formula & case & method & remark & energy relative to 0.25 perovskite SrZrO3 + 0.75 perovskite CaZrO3 [meV per formula unit] \\
\hline
perovskite SrZrO3 with 6 Sr replaced by Ca in a supercell of 8 formula units & one quasi-random cell, stress-free & LDA & not checked against measurements & 35.0 \\